YbCaCs$_2$Sb$_2$ (P$\bar{4}$m2) by r2SCAN+rVV10 → volume 42 A^3/atom
U$_3$NaK$_3$S$_8$ (R$\bar{3}$m) by r2SCAN+rVV10 → volume 27 A^3/atom